Within rev-vdW-DF2, atomic N on ferromagnetic Ni(111) facets (most favorable site of the most weakly adsorbed atom at a surface coverage of 4.2 N atoms per nm² (2 per supercell), the rest left on the surface) is found to have a perpendicular height of nitrogen measured from the outermost atoms of the clean surface of 1.08 Å, a nearest N–Ni separation of 1.76 Å, a distance between N and its nearest N neighbour in the adsorbed layer of 4.28 Å, a Bader charge on N of -0.70 e and a change in the slab's magnetic moment of -3.5 μB.
Within transition-state theory on rev-vdW-DF2//r²SCAN+rVV10, the etch step (*Ge)2(*GeH)GeCl + HF(g) → (*Ge)2GeClF + *GeH2 (HF breaking the Ge-Ge dimer bond) on H/Ge(100)-(2×1) with H-Ge-Ge-H dimers (1.28 nm² surface cell) (remark: r2SCAN+rVV10 missed its lab check on barriers) is found to have a log10 of the forward rate per vacant site (s⁻¹) from the gas at a reactant partial pressure of 1 Torr and 25 °C of -13.3, a log10 of the forward rate per vacant site (s⁻¹) from the gas at a reactant partial pressure of 1 Torr and 250 °C of -6.2, a log10 of the forward rate per vacant site (s⁻¹) from the gas at a reactant partial pressure of 1 Torr and 600 °C of -2.3, a log₁₀[k(25 °C)/s⁻¹] for reaction from the adsorbed complex of -9.3, a log₁₀[k(250 °C)/s⁻¹] for reaction from the adsorbed complex of 0.1 and a log₁₀[k(600 °C)/s⁻¹] for reaction from the adsorbed complex of 5.0.